Computed values

r2SCAN+rVV10 gives a wurtzite-structured Ga0.67Sc0.33N(0001) thin film with nitrogen-terminated WN(0001) top and bottom electrodes shorted together (8 cation planes thick, ordered alloy with zigzag chains of the rarer cation, NiAs-type WN strained to fit the film, abrupt single-domain model, planes counted from the interface that the polarization points away from) (remark: not checked against measurements; an electrode reconstructed) a mean Bader charge per cation in cation plane 7 of 1.70 e and a mean Bader charge per cation in cation plane 8 of 1.73 e. r2SCAN+rVV10 predicts that an orthorhombic (Pca2_1) Hf0.5Zr0.5O2(001) ferroelectric capacitor with Mo(110) electrodes at zero bias (8 cation planes thick, ordered alloy, bcc Mo strained to fit the film, abrupt single-domain model, polarization counted from cubic fluorite, with Y in place of all the outermost cations and 1/2 O removed for each outermost cation at its top interface, polarized away from the top interface, planes counted from the interface that the polarization points away from) (remark: not checked against measurements) has a mean Bader charge per cation in cation plane 7 of 2.66 e and a mean Bader charge per cation in cation plane 8 of 2.33 e.